{"formula": "monoclinic Tl2Cu2NpS4", "sg": "C2/m", "case": "at T = 300 K", "xc": "r2SCAN", "frequency below which phonons contribute 50% of κ_L [1/cm]": 31, "frequency below which phonons contribute 90% of κ_L [1/cm]": 218}
{"formula": "rhombohedral CaZrO3", "sg": "R3c", "case": "at T = 600 K", "xc": "r2SCAN", "frequency below which phonons contribute 50% of κ_L [1/cm]": 75, "frequency below which phonons contribute 90% of κ_L [1/cm]": 245}